Simulation summary

- zinc-blende CdTe (space group F-43m), Sb substituting for Cd, 1 in 16: DFT (PBE) (remark: doubtful) total spin moment per cell 0.926 μ_B
- In2MnFeO6 (space group P-6m2), Cl_O (next to 1 Fe and 3 In), 16.7% Cl doping: PBEsol+U (remark: not the ground state) total spin moment per cell 9.295 μ_B, largest on-site spin moment 4.390 μ_B
- Sc2CSe (space group R3m), neutral V_Sc (7-fold site), 28 atoms/cell: DFT (PBEsol) total spin moment per cell 3 μ_B, largest on-site spin moment 1.043 μ_B
- WMoO6 (space group P4cc), V substituting for Mo, 1 in 4: DFT (PBEsol) (remark: doubtful: the moment doesn't fit the electron count, so bands are partly filled on this k-mesh) total spin moment per cell 0.594 μ_B, largest on-site spin moment 0.088 μ_B